We ran r²SCAN+rVV10 on an O atom (in Cl2MoO; bonded to Mo) of the adsorbed product of the step MoO2Cl2 → MoOCl2* + O* on bare Cu(111) (coverage 1.14 per nm²) (remark: not fully relaxed in its magnetic state; the product may have lower forms) and found that its bond distance R(O–Mo) is 1.66 Å and its height along the surface normal, measured from the adsorbate-free slab's topmost heavy atom is 2.9 Å.